Calculated properties

| Formula | Space group | Theory | Electronic DOS at the Fermi energy [per eV per atom] |
|---|---|---|---|
| CrCu₅Ga₂ | P4/mmm | r2SCAN meta-GGA | 0.28 |
| La₁₂Co₆Si | Im3̄ | r2SCAN meta-GGA | 0.66 |
| V₂Rh₃In | P4/mmm | r2SCAN meta-GGA | 0.60 |
| Rb₂CoFeSe₄ | Fddd | r2SCAN+rVV10 | 0.48 |
| TiRuGe | Ima2 | r2SCAN meta-GGA | 0.30 |
| Ba₈CuSi₁₆ | Pm | r2SCAN meta-GGA | 0.16 |
| PuNi₂GeH | Cmcm | r2SCAN meta-GGA | 0.56 |
| La₅Si₃C | P6₃/mcm | r2SCAN meta-GGA | 0.96 |